DFT results

Crystal, Symmetry, Method, Remark, Mixing energy relative to BiVO4 and BiSbO4 in the I41/a structure [meV per atom]
VBi2SbO8, "I-4, No. 82", N12, doubtful: it includes the strain energy of another functional's geometry, 12.48